{"formula": "θ-Al2O3", "sg": "C2/m, No. 12", "case": "(001) face, t_film = 10.9 Å", "xc": "DFT-PBE", "electron affinity [eV]": 4.04, "measured": "Al2O3 (phase not stated): electron affinity 1 eV"}